We ran r²SCAN+rVV10 on Sr-substituted m-phase Hf0.5Zr0.5O2 (P21/c) with a Sr cation fraction of 6.25% and a compensating O-vacancy fraction of 3.12% (stress-free, one quasi-random Hf15Zr15Sr2O62 cell) (remark: not checked against measurements) and found that its Hill bulk modulus, BH is 162 GPa and its G_VRH is 90 GPa. When polar orthorhombic (Pca21) HfO2 with Ta on 3.12% of the cation sites and N on 1.56% of the anion sites (stress-free, one quasi-random Hf31TaO63N cell) is calculated with HSE06 hybrid DFT (remark: not checked against measurements), the Hill bulk modulus, BH is 221 GPa and the G_VRH is 119 GPa. When polar orthorhombic ZrO2 (space group Pca2_1) with 3.12% of the cations replaced by Y and 3.12% by V (stress-free, one quasi-random Zr30YVO64 cell) is calculated with GGA-PBEsol (remark: not checked against measurements), the Hill bulk modulus, BH is 188 GPa and the G_VRH is 94 GPa. We ran HSE06 hybrid DFT on polar orthorhombic ZrO2 whose cation sites are 12.5% Gd and 6.25% Ti, with 3.12% of the O sites vacant to compensate (stress-free, one quasi-random Zr26Gd4Ti2O62 cell) (remark: not checked against measurements; the polar phase is strongly distorted) and found that its Hill bulk modulus, BH is 200 GPa and its G_VRH is 88 GPa. When polar orthorhombic (Pca21) ZrO2 with N on 6.25% of the anion sites and compensating vacancies on 3.12% of the O sites (stress-free, Zr32O58N4 cell) is calculated with DFT-LDA (remark: not checked against measurements; the polar phase is strongly distorted; a more distorted form of the stress-free polar phase is lower), the Hill bulk modulus, BH is 230 GPa and the G_VRH is 96 GPa. We ran r²SCAN+rVV10 on Y-doped monoclinic ZrO2 (P21/c) with 6.25% of cation sites doped, charge-compensating O vacancies on 1.56% of O sites and uncompensated O vacancies on a further 1.56% (stress-free, one quasi-random Zr30Y2O62 cell) (remark: not checked against measurements) and found that its Hill bulk modulus, BH is 173 GPa and its G_VRH is 84 GPa. When polar orthorhombic (Pca21) HfO2 with Ce on 9.38% of the cation sites (stress-free, one quasi-random Hf29Ce3O64 cell) is calculated with DFT-LDA (remark: not checked against measurements), the Hill bulk modulus, BH is 234 GPa and the G_VRH is 111 GPa. We ran DFT-LDA on polar orthorhombic (Pca21) Hf0.5Zr0.5O2 with Tm on 18.8% of the cation sites and compensating vacancies on 4.69% of the O sites (stress-free, one quasi-random Hf13Zr13Tm6O61 cell) (remark: not checked against measurements; the polar phase is strongly distorted) and found that its Hill bulk modulus, BH is 222 GPa and its G_VRH is 87 GPa. When Pca2₁ ZrO2 with 6.25% Al on cation sites and 3.12% F on anion sites (stress-free, one quasi-random Zr30Al2O62F2 cell) is calculated with GGA-PBEsol (remark: not checked against measurements), the Hill bulk modulus, BH is 192 GPa and the G_VRH is 87 GPa. We ran HSE06 hybrid DFT on polar orthorhombic (Pca21) HfO2 with Fe on 18.8% of the cation sites and compensating vacancies on 4.69% of the O sites (stress-free, one quasi-random Hf26Fe6O61 cell) (remark: not checked against measurements) and found that its Hill bulk modulus, BH is 164 GPa and its G_VRH is 82 GPa. When polar orthorhombic (Pca21) ZrO2 with Sm on 12.5% of the cation sites and compensating vacancies on 3.12% of the O sites (stress-free, one quasi-random Zr28Sm4O62 cell) is calculated with r2SCAN meta-GGA (remark: not checked against measurements; a more distorted form of the stress-free polar phase is lower), the Hill bulk modulus, BH is 197 GPa and the G_VRH is 85 GPa. We ran r2SCAN meta-GGA on polar orthorhombic (Pca21) Hf0.5Zr0.5O2 with N on 9.38% of the anion sites and compensating vacancies on 4.69% of the O sites (stress-free, one quasi-random Hf16Zr16O55N6 cell) (remark: not checked against measurements; a more distorted form of the stress-free polar phase is lower) and found that its Hill bulk modulus, BH is 218 GPa and its G_VRH is 96 GPa. When polar orthorhombic (Pca21) ZrO2 with Sc on 12.5% of the cation sites and Nb on 12.5% of the cation sites (stress-free, one quasi-random Zr24Sc4Nb4O64 cell) is calculated with HSE06 hybrid DFT (remark: not checked against measurements), the Hill bulk modulus, BH is 179 GPa and the G_VRH is 101 GPa. When baddeleyite-type (P21/c) Hf0.5Zr0.5O2 with Ge substituting 3.12% of the cations and uncompensated vacancies on 3.12% of the O sites (stress-free, one quasi-random Zr16Hf15GeO62 cell) is calculated with r²SCAN+rVV10 (remark: not checked against measurements), the Hill bulk modulus, BH is 188 GPa and the G_VRH is 91 GPa. We ran DFT-LDA on polar orthorhombic (Pca21) Hf0.5Zr0.5O2 with La on 3.12% of the cation sites, Al on 3.12% of the cation sites and compensating vacancies on 1.56% of the O sites (stress-free, one quasi-random Hf15Zr15LaAlO63 cell) (remark: not checked against measurements) and found that its Hill bulk modulus, BH is 201 GPa and its G_VRH is 105 GPa. We ran HSE06 hybrid DFT on Pca2₁ Hf0.5Zr0.5O2 with 6.25% Sc on cation sites and 3.12% F on anion sites (stress-free, one quasi-random Hf15Zr15Sc2O62F2 cell) (remark: not checked against measurements) and found that its Hill bulk modulus, BH is 210 GPa and its G_VRH is 111 GPa.